- Rh3Ga (space group Fm-3m): MACE-MPA-0 (machine-learned potential) V/N 14.4 Å³ per atom
- Ir1 La6 O12 (space group R$\bar{3}$), +3% biaxial strain in the (0001) plane: DFT-LDA V/N 15.8 Å³ per atom
- In3 N2 P1 (space group Cmc2$_{1}$): HSE06 hybrid DFT V/N 18.3 Å³ per atom
- ordered InSe$_{0.5}$S$_{0.5}$ (space group P$\bar{6}$m2): DFT-LDA V/N 26.3 Å³ per atom
- ordered SrTe$_{0.25}$Se$_{0.75}$ (space group I4/mmm): HSE06 hybrid DFT V/N 32.6 Å³ per atom
- Ag1 Cd1 S4 Sb1 (space group C2), C2 order: DFT (PBEsol) V/N 23.8 Å³ per atom
- As1 Ba1 Hf1 O8 P1 (space group Cm): r2SCAN meta-GGA V/N 15.3 Å³ per atom
- C3 La4 Se3 Y2 (space group C2/m): r2SCAN meta-GGA V/N 23.4 Å³ per atom
- F6 Mo1 Tl1 (space group Fm$\bar{3}$m): r2SCAN meta-GGA V/N 25.5 Å³ per atom
- Cs2AlGaC4O12 (space group P-1): rMS-RPBEl V/N 14.3 Å³ per atom
- Ag2 Cr1 Pt9 (space group P4/mmm), spins alternating (001) planes: DFT (PBEsol) V/N 15.0 Å³ per atom
- Al4 Co3 (space group I4/mmm): rVV10 V/N 12.8 Å³ per atom
- F6 Ir1 Na2 (space group P$\bar{3}$1m), at 2.5 GPa: PET-OMat-S (machine-learned potential) V/N 13.3 Å³ per atom
- Li1 O6 Ti2 Y1 (space group R3), +1% uniaxial strain along [11-20]: DFT (PBEsol) V/N 10.8 Å³ per atom
- ordered GaTe$_{0.5}$S$_{0.5}$ (space group P4/mmm): PET-OMAD-S (machine-learned potential) V/N 21.3 Å³ per atom
- Al1 Cl4 F4 Rb2 Sc1 (space group I4/mmm): SG4 V/N 21.0 Å³ per atom
- Cd1 In7 (space group Fm$\bar{3}$m): TPSS V/N 25.7 Å³ per atom
- In1 Ni1 Y1 (space group C2/m): PET-OMat-S (machine-learned potential) V/N 20.9 Å³ per atom
- Ag7 Al1 (space group Fm$\bar{3}$m): r2SCAN meta-GGA V/N 17.0 Å³ per atom
- Sr2BiTaO6 (space group Fm-3m): TPSS V/N 15.7 Å³ per atom
- Ag2 S3 Se1 Si1 Sr1 (space group P1): MACE-MPA-0+D3(BJ) (machine-learned potential) V/N 21.6 Å³ per atom
- Nb2 Ni1 V1 (space group Ama2): r2SCAN meta-GGA V/N 15.0 Å³ per atom
- MoMnIrGe (space group F-43m), +1% uniaxial strain along [001]: DFT (PBEsol) (remark: doubtful) V/N 13.7 Å³ per atom
- Co2 La1 Mg1 Sb2 (space group P$\bar{3}$m1): MS0 V/N 19.5 Å³ per atom